| Compound | Symmetry | System | Method | Result |
|---|---|---|---|---|
| TiO(SO$_{4}$) (titanyl sulfate) | C2/c | neutral sulfur vacancy, S-rich conditions | r2SCAN | energy of formation 8.63 eV |
| AlNi$_{2}$Ta | Fm-3m | (111) slab, Al-terminated, with Ni beneath | r2SCAN | work function Φ 4.18 eV |